{"compound": "AgAuAl2O4", "space_group": "P-6m2", "system": "1/1 SL", "method": "GGA-PBEsol", "bulk modulus B [GPa]": 182}
{"compound": "CdZn3Se3Te", "space_group": "P3m1", "method": "WC", "bulk modulus B [GPa]": 59}
{"compound": "CdSnBr6", "space_group": "R-3", "method": "SevenNet-l3i5 (machine-learned potential)", "bulk modulus B [GPa]": 18}
{"compound": "Cd2Ge2As3P", "space_group": "C2", "method": "PET-MAD-S 1.6 (machine-learned potential)", "bulk modulus B [GPa]": 64}
{"compound": "ordered Sn0.375Ge0.25Si0.375", "space_group": "P3m1", "method": "HSE", "bulk modulus B [GPa]": 62}
{"compound": "ordered ZnSn0.5Ge0.5Bi2", "space_group": "I-4", "method": "SevenNet-l3i5 (machine-learned potential)", "bulk modulus B [GPa]": 36}
{"compound": "VNi6Cd", "space_group": "P4/mmm", "method": "GGA-PBEsol", "bulk modulus B [GPa]": 204}
{"compound": "Sn4CdPbS2Te4", "space_group": "Cm", "method": "GGA-PBEsol", "bulk modulus B [GPa]": 49}
{"compound": "LuSbO4", "space_group": "C2/m", "method": "SevenNet-l3i5 (machine-learned potential)", "bulk modulus B [GPa]": 132}
{"compound": "SbN2F5", "space_group": "Immm", "method": "rVV10", "bulk modulus B [GPa]": 16}
{"compound": "Ni2Cd3", "space_group": "P-3m1", "method": "PET-OMat-S (machine-learned potential)", "bulk modulus B [GPa]": 85}
{"compound": "La2Al2O2Se3S", "space_group": "Pmc21", "method": "GGA-PBEsol", "bulk modulus B [GPa]": 81}
{"compound": "Sc2CuAl", "space_group": "Amm2", "method": "PET-OMAD-S (machine-learned potential)", "bulk modulus B [GPa]": 78}
{"compound": "Ag2Ni3Zn", "space_group": "P4/mmm", "method": "GGA-PBEsol", "bulk modulus B [GPa]": 165}
{"compound": "SrYGa4", "space_group": "I-4m2", "method": "HSE", "bulk modulus B [GPa]": 62}
{"compound": "D022 MoNi3", "method": "GGA-PBEsol", "bulk modulus B [GPa]": 260}
{"compound": "ZnTaN2", "space_group": "I41/amd", "method": "GGA-PBEsol", "bulk modulus B [GPa]": 269}
{"compound": "Hf2Zr3Ga", "space_group": "P4/mmm", "method": "PET-OMat-S (machine-learned potential)", "bulk modulus B [GPa]": 93}
{"compound": "MgNbPt2", "space_group": "P4/mmm", "method": "PET-OMat-S (machine-learned potential)", "bulk modulus B [GPa]": 158}
{"compound": "AgCu3In2", "space_group": "P3m1", "method": "GGA-PBEsol", "bulk modulus B [GPa]": 97}
{"compound": "NaCd2AlSe3S", "space_group": "Cm", "method": "MACE-MPA-0+D3(BJ) (machine-learned potential)", "bulk modulus B [GPa]": 34}
{"compound": "HgCd2STe2", "space_group": "C2", "method": "PET-OMat-S (machine-learned potential)", "bulk modulus B [GPa]": 33}
{"compound": "ScRhPdCu", "space_group": "Pmmm", "method": "PET-OMat-S (machine-learned potential)", "bulk modulus B [GPa]": 144}
{"compound": "ordered BaGe1.5Si0.5", "space_group": "P-6m2", "method": "PET-OMAD-S (machine-learned potential)", "bulk modulus B [GPa]": 42}